(100) tetragonal Zr2Sb surface (I4/mmm), 8.2 Å thick film by hybrid DFT (HSE06) → density of electronic states g(E) within roughly 0.2 eV on either side of the Fermi level 0.849 states/eV per atom